## Sc6P2Te3S (P-1), Se substituting for P, substituted fraction x = 1/6
PBEsol results
energy of substitution: -0.07 eV

## MoGa3 (P4_2/mnm), Zn substituting for Ga (3-fold site), substituted fraction x = 1/24
LDA results
remark: doubtful: it includes the strain energy of another functional's geometry
energy of substitution: 0.76 eV

## Nb2Mn3Pt (R-3m), Ag substituting for Pt, substituted fraction x = 1/4
HSE06 results
remark: doubtful: the cell isn't fully relaxed
energy of substitution: 2.78 eV

## MgTaRuIr (F-43m), Al substituting for Mg, 1 in 8
MS-B86bl results
remark: doubtful
energy of substitution: -0.90 eV

## Ba2CaAl2As4 (P-1), Sn substituting for Al, substituted fraction x = 1/8
PBEsol results
remark: doubtful
energy of substitution: 1.19 eV

## Tl4PbTe3 (I4/mcm), Br substituting for Te (8-fold site), substituted fraction x = 1/12
r2SCAN results
remark: doubtful
energy of substitution: -0.43 eV

## TiNb2 (I4/mmm), Hf substituting for Ti, substituted fraction x = 1/9
BEEF-vdW results
energy of substitution: 0.08 eV

## Pb4Sn2STe5 (P3m1), I substituting for Te (site 3 of 5), substituted fraction x = 1/20
r2SCAN+SOC results
remark: doubtful: it includes the strain energy of another functional's geometry
energy of substitution: -0.23 eV

## 2H-InAs, Al substituting for In, substituted fraction x = 1/18
LDA results
remark: doubtful: it includes the strain energy of another functional's geometry
energy of substitution: -0.49 eV

## Cu2ZnAl2 (P2/c), Ga substituting for Zn, 1 in 6
optB86b-vdW results
remark: doubtful: it includes the strain energy of another functional's geometry
energy of substitution: -0.06 eV

## Ti2Ru3IrAl2 (P4/mmm), Co substituting for Ru (next to 4 Al and 4 Ti), substituted fraction x = 1/12
HSE06 results
energy of substitution: 1.17 eV

## SnPt3Se8 (C2/m), Sb substituting for Pt (site 1 of 2), substituted fraction x = 1/6
rVV10 results
remark: doubtful: it relaxed to a cell whose proportions differ from the given one's by over 8%
energy of substitution: 0.92 eV